Computed values

1. Mg2PdO4 (Cmmm): DFT-LDA bulk modulus B 126 GPa
2. ordered WS$_{0.5}$Te$_{1.5}$ (P-3m1): rVV10 bulk modulus B 45 GPa
3. Y6In2GaP3 (C2/m): DFT (PBEsol) bulk modulus B 67 GPa
4. ZnLaSn (P4/nmm): MACE-MPA-0 (machine-learned potential) bulk modulus B 55 GPa
5. Be3 S2 Se2 Zn1 (R3m): PET-OMAD-S (machine-learned potential) bulk modulus B 78 GPa
6. MoWTi2Si2Ge6 (C2): PET-OMAD-S (machine-learned potential) bulk modulus B 152 GPa
7. tricalcium silicate (P-43m): MACE-MPA-0+D3(BJ) (machine-learned potential) bulk modulus B 110 GPa
8. In1 O2 Rb1 (R-3m): DFT (PBEsol) bulk modulus B 95 GPa
9. Mn2 Sc1 Si2 (I4/mmm): DFT (r2SCAN) (remark: doubtful) bulk modulus B 130 GPa
10. Hf1 In1 Se2 (R-3m): DFT (PBEsol) bulk modulus B 37 GPa
11. ordered Hf$_{0.5}$Zr$_{0.5}$GeO$_4$ (I-4): PET-OMAD-S (machine-learned potential) bulk modulus B 223 GPa
12. ordered In$_{0.2}$Ga$_{0.2}$Al$_{0.6}$N (R3m): DFT (PBEsol) bulk modulus B 181 GPa
13. As1 La2 S1 (P4/mmm): DFT (PBEsol) bulk modulus B 80 GPa
14. RhCuAg4 (Pmmm): DFT (r2SCAN) bulk modulus B 128 GPa
15. Bi1 Nb1 O6 Pb2 (C2/m): MACE-MPA-0 (machine-learned potential) bulk modulus B 116 GPa
16. Hf1 Rh6 Ta1 (P4/mmm): DFT (PBEsol) bulk modulus B 269 GPa
17. Hf1 O1 S1 Ti1 (P6$_3$mc): DFT (PBEsol) bulk modulus B 189 GPa
18. Mo2 Ti1 (P4/nmm): DFT (PBEsol) bulk modulus B 202 GPa
19. Ag1 Cu1 Na2 Se2 (P-6m2): PET-OMat-S (machine-learned potential) bulk modulus B 33 GPa
20. Sb1 Sc2 Te1 (P4/mmm): PET-OMat-S (machine-learned potential) bulk modulus B 65 GPa
21. Bi3 Ga3 In1 P1 (Amm2): DFT (PBEsol) bulk modulus B 44 GPa
22. Mg1 Ta1 Zr1 (Cmme): DFT (r2SCAN) bulk modulus B 84 GPa
23. Br6 La1 Rb1 Tl2 (R3): MACE-MPA-0 (machine-learned potential) bulk modulus B 10 GPa
24. ordered In$_{0.5}$Al$_{1.5}$NP (P3m1): HISS bulk modulus B 125 GPa
25. Ag1 C1 Nb2 (P6$_3$/mmc): DFT (PBEsol) bulk modulus B 174 GPa
26. C5 Mo2 Si2 Ta1 (P3m1): hybrid DFT (HSE06) bulk modulus B 234 GPa
27. Ba1 Rh1 Si3 (I4mm): DFT (PBEsol) bulk modulus B 102 GPa
28. TiZrSn2Bi2 (P4mm): DFT-LDA bulk modulus B 92 GPa
29. Cu1 Li1 Na1 P1 S4 (I-4): DFT (PBEsol) bulk modulus B 42 GPa
30. Al1 Sr4 Zn1 (P4/mmm): PET-OMat-S (machine-learned potential) bulk modulus B 18 GPa
31. ordered Cs$_2$Se$_{0.5}$S$_{2.5}$ (Cm): DFT (PBEsol) bulk modulus B 13 GPa
32. Hf1 N3 Zr2 (Immm): DFT (PBEsol) bulk modulus B 274 GPa